DFT results

N2H4* on PhEt-covered Ru(10-15) (1.8 PhEt nm⁻²), 1.69 nm² cell, PhEt: ethylbenzene | rev-vdW-DF2 (remark: this method missed its lab check on clean surfaces) | surface binding energy of the adsorbate, Eb (negative if bound): -1.43 eV
MgZnO2 (Pmc21) with Nb on 6.25% of the Zn sites (1.3×10²¹ cm⁻³), ordered alloy, periodic array of neutral dopants, at the undoped r2SCAN lattice, no spin-orbit coupling | LAK on r2SCAN geometries (remark: the same calculation in HSE06 missed its lab check) | BM shift (undoped host, RBA, same electron density n): 1.094 eV | optical effective mass m*_opt from rigidly filling the undoped host's conduction band with as many electrons: 0.505 m_e | bare plasma energy for the same number of electrons in the rigid bands of the undoped host: 1.90 eV